Relaxed structures from a DFT study of an ordered monolayer of the phosphonic acid C10H6F17O3P (R-PO(OH)2 → RPO3H* + H*, R = 1H,1H,2H,2H-perfluorodecyl, H* on a surface anion) on bare α-Al2O3(0001)

They can include metastable forms, forms that only their symmetry keeps from distorting, and reference structures, such as a clean host or a free molecule. Many lattices were held, and may come from another functional. Learned potentials proposed many of the starting structures, and made any amorphous part.

A slab (24 Al, 20 C, 34 F, 12 H, 42 O and 2 P atoms), relaxed in rev-vdW-DF2 with the first 15 atoms held:
134
Lattice="1.7966 12.4468 0 -4.4914 1.5559 0 0 0 42" pbc="T T F"
Al -4.49 1.556 1
Al -0.897 4.668 1
Al -1.796 9.335 1
O -1.574 0.59 1.137
O -3.192 2.625 1.137
O -0.621 3.009 1.137
O -2.472 5.258 1.137
O 0.401 5.737 1.137
O -1.519 7.677 1.137
O 1.121 8.369 1.137
O -0.498 10.404 1.137
O -2.417 12.344 1.137
Al -3.592 4.149 2.002
Al 0.001 7.261 2.002
Al -0.897 11.929 2.002
Al -1.795 2.073 2.303
Al -2.694 6.743 2.294
Al 0.901 9.856 2.298
O -0.217 1.626 3.302
O -2.195 3.67 3.308
O -3.871 5.605 3.308
O -1.111 6.285 3.293
O -3.092 8.324 3.29
O -0.284 8.711 3.291
O -2.01 10.964 3.298
O 0.506 11.454 3.298
O -1.179 13.384 3.318
Al -0.008 0.011 4.195
Al -0.899 4.669 4.186
Al -1.796 9.331 4.176
Al -3.577 4.158 4.641
Al -0.003 7.253 4.617
Al -0.891 11.937 4.647
O -3.161 9.79 5.442
O -3.383 2.518 5.515
O -0.611 3.212 5.5
O -2.262 5.179 5.517
O 0.193 5.638 5.529
O -1.51 7.873 5.495
O -0.663 10.304 5.486
O -2.441 12.558 5.524
O 0.425 12.913 5.541
Al -1.807 2.084 6.444
Al -2.722 6.786 6.432
Al 0.9 9.772 6.357
Al -0.853 4.626 6.794
Al -1.749 9.338 6.8
Al -2.63 13.952 6.815
O -2.017 3.576 7.641
O -2.897 8.232 7.649
O -0.199 8.925 7.581
O -2.22 10.921 7.587
H -1.462 11.542 7.645
O -2.901 1.105 7.682
O -0.409 1.526 7.732
O -3.787 5.777 7.664
O -1.189 6.234 7.817
O 0.614 11.522 7.957
Al -3.551 4.145 8.247
Al 0.17 7.4 8.331
H -1.82 6.154 8.566
H 0.973 10.896 8.639
Al -1.647 0.751 8.928
O -3.553 3.919 10.012
O -0.397 0.196 10.147
O -0.046 7.541 10.08
O -2.384 1.669 10.323
O 1.248 9.725 10.327
H -2.384 10.71 10.372
P -3.643 2.49 10.643
O -1.249 9.777 10.578
P -0.038 8.933 10.806
H -0.03 3.217 12.274
C -3.754 2.726 12.433
C 0.171 8.607 12.571
H -2.796 4.679 12.677
H 1.051 7.964 12.736
H -0.191 0.67 12.75
H -2.915 2.2 12.914
C -3.774 4.206 12.85
H -0.723 8.066 12.923
H -0.419 10.68 12.869
H 1.318 10.385 13.1
C 0.316 9.964 13.276
C 0.367 2.761 14.322
F -0.587 4.926 14.252
F -0.921 2.29 14.523
F -2.884 6.35 14.506
C 0.086 9.883 14.77
C 0.416 4.225 14.876
F -0.838 12.061 14.851
F -1.151 9.334 15.036
F -3.287 3.528 15.072
F 1.357 11.855 15.078
F 1.019 9.069 15.37
C 0.152 11.301 15.427
C 0.269 4.356 16.433
F -0.632 6.562 16.382
F -2.944 7.913 16.719
F -0.925 3.8 16.791
F -3.213 5.199 17.005
C 0.328 5.819 17.003
C 0.01 11.371 16.984
F -2.786 1.085 17.072
F -0.574 0.983 17.195
F -1.178 10.802 17.335
F 1.024 10.64 17.528
C 0.06 12.829 17.581
F -0.392 8.223 18.486
C 0.106 5.893 18.561
F -1.178 5.524 18.834
F -2.539 2.72 19.116
F -2.828 9.197 19.069
C 0.01 12.884 19.149
F -3.543 6.57 19.17
C 0.345 7.312 19.185
F -0.407 2.345 19.566
F 1.06 12.162 19.627
F -1.153 12.317 19.585
C -1.678 1.883 19.758
C -0.052 7.414 20.702
F 0.076 9.808 20.714
F -1.41 7.393 20.809
C -1.998 1.939 21.297
F -1.841 4.33 21.339
F 0.454 6.353 21.395
C 0.451 8.714 21.411
F -3.348 1.917 21.468
F -2.698 10.271 21.544
F -1.467 0.856 21.934
C -1.459 3.222 22.012
F -0.113 3.204 22.106
F -0.101 8.773 22.645
F -1.974 3.271 23.261
